According to ωB97M-V/SMD//B3LYP-D4 with no outer waters, [Sn(C6H4O2)(OH)2]²⁻(aq) (distorted seesaw, singlet, ligand bound by 2 phenolic O; ligand, in any protonation state: catecholate) has a lowest Wiberg bond order from Sn to the ligand's phenolic O of 0.30, a highest Wiberg bond order from Sn to the ligand's phenolic O of 0.46, a lowest Wiberg bond order from Sn to hydroxide of 0.46 and a highest Wiberg bond order from Sn to hydroxide of 0.54.